Computed values

Sn2SiGeSe8 [#2] by r2SCAN+D3(BJ) -> mean distance from Si to its 6 nearest neighbours 2.508 Å